## AgGe2La2Pd (space group P-6m2), Au_Ag, Au doping level: 25%
HISS results
remark: doubtful
electronic density of states near the Fermi level (within about 0.4 eV): 0.358 states/eV per atom